Calculations on gaseous Zr(NMe2)3(O2CH)⁻ (doublet, anion of: tris(dimethylamido)(formato)zirconium) with ωB97X-D3(BJ) (remark: the ion is at best metastable) yield a q_Hirshfeld(Zr) of 0.54 e, a least positive Hirshfeld partial charge on a dimethylamido (NMe2) ligand of -0.38 e, a highest sum of Hirshfeld atomic charges within one dimethylamido ligand of -0.36 e, a Hirshfeld charge on the formato ligand of -0.42 e, a Hirshfeld spin density on Zr of 0.77 and a Hirshfeld spin population ρs of each NMe₂ ligand of 0.05.